Calculated properties

## SiO2 on 3C-SiC(001), model's only O atom bonded to one H and one Si in the amorphous SiO2 in a stack
PBEsol on HSE06 geometries results
remark: atoms' shifts narrowly missed their lab check; one small model of the interface
initial-state contribution to the O 1s binding-energy shift, measured from the mean line inside amorphous SiO$_{2}$: -0.31 eV

## amorphous Ga-Zn oxide (Ga:Zn = 5:1), O atom (bonded to 2 Ga and 1 Zn; 3.96 Å from the defect) at interstitial H (charge -1; as H on metal; nearest metals Zn at 1.6 Å, Ga at 1.8 Å, Ga at 2.7 Å, Ga at 2.8 Å and Ga at 2.8 Å)
r²SCAN results
remark: not checked against measurements; a learned potential made the glass; usually not the lowest form at this charge; without the cell's charged background, about 0.2 eV higher per unit of positive charge; with the core hole its sign may differ
initial-state O 1s core-level binding energy shift relative to the O average in the defect-free film: -0.05 eV
initial-state contribution to the O 1s binding energy shift, referenced to the same atom with no defect present: 0.01 eV

## amorphous In-Ga-Zn oxide (In:Ga:Zn = 3:2:1), O atom (bonded to 1 Ga and 2 Zn; 2.79 Å from the defect) at an O vacancy (charge 0; the missing O was bonded to 2 In, 1 Ga and 1 Zn; nearest metals Ga at 1.5 Å, In at 2.1 Å, In at 2.6 Å, Zn at 2.9 Å and Zn at 3.0 Å)
r²SCAN results
remark: not checked against measurements; a learned potential made the glass; with the core hole its sign may differ
initial-state O 1s core-level binding energy shift relative to the O average in the defect-free film: -0.12 eV
initial-state contribution to the O 1s binding energy shift, referenced to the same atom with no defect present: 0.11 eV

## amorphous In-Zn oxide (In:Zn = 1:2), O atom (bonded to 1 In and 3 Zn; 2.61 Å from the defect) at interstitial H (charge +1; as a hydroxyl; nearest metals Zn at 2.4 Å, Zn at 2.5 Å, In at 2.7 Å, In at 2.7 Å and Zn at 3.0 Å)
r²SCAN results
remark: not checked against measurements; a learned potential made the glass; without the cell's charged background, about 0.2 eV higher per unit of positive charge; with the core hole its sign may differ
initial-state O 1s core-level binding energy shift relative to the O average in the defect-free film: 0.15 eV
initial-state contribution to the O 1s binding energy shift, referenced to the same atom with no defect present: 0.05 eV

## amorphous In-Ga-Zn oxide (In:Ga:Zn = 1:1:4), O atom (bonded to 1 In, 1 Ga and 2 Zn; 3.68 Å from the defect) at an O vacancy (charge 0; the missing O was bonded to 1 Ga and 2 Zn; nearest metals Ga at 1.5 Å, Zn at 1.7 Å, Zn at 2.2 Å, Zn at 3.1 Å and Zn at 3.2 Å)
r²SCAN results
remark: not checked against measurements; a learned potential made the glass; with the core hole its sign may differ
initial-state O 1s core-level binding energy shift relative to the O average in the defect-free film: -0.04 eV
initial-state contribution to the O 1s binding energy shift, referenced to the same atom with no defect present: 0.05 eV

## In-Ga-Zn oxide (amorphous, 1:4:1 metal atomic ratio), O atom (bonded to 3 In; 3.41 Å from the defect) at interstitial H (charge +1; as a hydroxyl; nearest metals Zn at 2.4 Å, Ga at 2.5 Å, Ga at 2.5 Å, In at 2.7 Å and In at 2.8 Å)
r²SCAN results
remark: not checked against measurements; a learned potential made the glass; without the cell's charged background, about 0.2 eV higher per unit of positive charge; with the core hole its sign may differ
initial-state O 1s core-level binding energy shift relative to the O average in the defect-free film: -0.43 eV
initial-state contribution to the O 1s binding energy shift, referenced to the same atom with no defect present: 0.27 eV

## amorphous In-Ga-Zn oxide (In:Ga:Zn = 1:2:1), O atom (bonded to 1 In and 2 Ga; to 2 Ga without the defect; 2.86 Å from the defect) at an O vacancy holding one H (charge +1; as H on metal; the missing O was bonded to 1 In and 2 Zn; nearest metals Zn at 1.9 Å, In at 1.9 Å, Zn at 1.9 Å, Ga at 3.5 Å and Ga at 3.7 Å)
r²SCAN results
remark: not checked against measurements; a learned potential made the glass; includes a lasting rearrangement of the glass; without the cell's charged background, about 0.2 eV higher per unit of positive charge; with the core hole its sign may differ
initial-state O 1s core-level binding energy shift relative to the O average in the defect-free film: 0.30 eV
initial-state contribution to the O 1s binding energy shift, referenced to the same atom with no defect present: 0.08 eV

## amorphous In-Ga oxide (In:Ga = 3:1), O atom (bonded to 2 In and 1 Ga; 2.51 Å from the defect) at interstitial H (charge -1; as H on metal; nearest metals In at 2.0 Å, In at 2.1 Å, In at 2.1 Å, In at 2.4 Å and In at 4.0 Å)
r²SCAN results
remark: not checked against measurements; a learned potential made the glass; usually not the lowest form at this charge; without the cell's charged background, about 0.2 eV higher per unit of positive charge; with the core hole its sign may differ
initial-state O 1s core-level binding energy shift relative to the O average in the defect-free film: -0.35 eV
initial-state contribution to the O 1s binding energy shift, referenced to the same atom with no defect present: -0.22 eV